{"compound": "InGaZnO4 (amorphous, low density, 5.24 g/cm³)", "system": "Zn atom (bonded to 4 O at 1.91 to 2.07 Å), quenched sample no. 6, free of defects", "method": "LAK on r2SCAN geometries", "remark": "such values missed their lab check; a learned potential made the glass", "⁶⁷Zn quadrupole coupling constant (C_Q) [MHz]": 35.5}